Computed values

In₅As₃Sb₂ [C2/m, #12], As(In)⁰ (site 1 of 3), 30-atom supercell
functional: MVS
density of electronic states g(E) within roughly 0.4 eV on either side of the Fermi level: 0.401 states/eV per atom